SG4 gives a (110)-oriented La2Rh2Ga surface (Cmce, #64) (10.1-Å-thick slab) a calculated Eg of 0.0 eV. optB88-vdW predicts that Sn at the Mg position (next to 12 Cu, 1 In and 3 Mg) in Mg3Cu8In (P3m1, #156) (1 out of 9) (remark: doubtful: it includes the strain energy of another functional's geometry) has a substitutional energy of 0.6 eV. PBEsol+D3(BJ) gives RbSiH3 (silyl rubidium) (P21/m, #11) a hole eff. mass (directional harmonic avg.) of 1.001 m_0. PBEsol gives Zr2TeSe (Amm2) an enthalpy of formation of -1.1 eV/atom. r2SCAN predicts that a (010) slab of MgGeN2 (magnesium germanium nitride) (P21/c, #14) (9.8-Å-thick slab) has an EA of 3.1 eV. PBEsol predicts that a neutral Ru antisite on the Sc site (site 3 of 3) in Sc5TiRu6 (Cmmm, #65) (36-atom cell, chemical potentials of the pure elements) has an energy of formation of 1.3 eV. SOGGA predicts that a (001)-oriented Cu2InSn surface (Pmmn, #59) (7.1-Å-thick slab) (remark: doubtful) has a density of states N(E) averaged over approximately EF ± 0.2 eV of 0.382 states/eV per atom. MACE-MPA-0 (machine-learned potential) gives Co4CuAgSn8 (C2/m, #12) a transverse wave speed cT in a polycrystalline solid of 2.123 km/s and an elastic Debye temperature θD of 262.7 K. PBEsol predicts that VW2GeSi5 (Fmm2, #42) has a wavenumber of the lowest-lying optical phonon at the Brillouin zone centre (negative if imaginary) of 128.9 1/cm. r2SCAN+rVV10 predicts that a (100)-oriented Rb2MnHgCl6 surface (Fm-3m, #225) (10.8-Å-thick slab) (remark: not the ground state) has a surface energy of 0.4 J m-2. MACE-MPA-0 (machine-learned potential) predicts that the (10-10) surface of delafossite AgInO2 (R-3m) (5.7 Å film) has a surface energy of 1.0 J m-2. r2SCAN gives P at the S position (site 3 of 4) in seligmannite CuPbAsS3 (1 out of 12) a calculated widest gap in the density of states around EF of 1.140 eV and a calculated energy separation between the highest filled and lowest empty states of 0.000 eV. Experiment gives undoped CuPbAsS3 (orthorhombic, Pmn21) a band gap of 1.31 eV.